First-principles data

NH$_{2}$/NH-terminated β-Si$_{3}$N$_{4}$(0001) (6.0 NH$_{2}$/nm², 6.0 NH/nm²), etch step (*N)SiF3 + Cl2(g) → *NCl + SiClF3(g) (Cl2 breaking the last Si-N back bond; once the site has reacted with 2 HF; the site also has a dative bond), 1.50 nm² surface cell; HSE06-D3(BJ)//r2SCAN+rVV10 with a ωB97M-V cluster correction (remark: r2SCAN+rVV10 missed its lab check on barriers; a higher saddle may lie on the way; a lower path may exist; other bonds change too; the by-product is still bonded; the reference surface relaxed to a lower form); reverse barrier (from the adsorbed products) 1.88 eV
bond-breaking step MoOCl$_{4}$* → MoCl$_{4}$* + oxygen adatom on molybdenum (110) with a preadsorbed NH density of 5.3 nm⁻², surface cell area 1.12 nm²; optB88-vdW//rev-vdW-DF2 (remark: the same calculation in rev-vdW-DF2 missed its lab check on clean surfaces' barriers; the layer rearranges into a higher form than its reference, and a lower one may exist; any barrier to entering the layer is left out); energy of the transition state relative to the gas-phase reactant -5.47 eV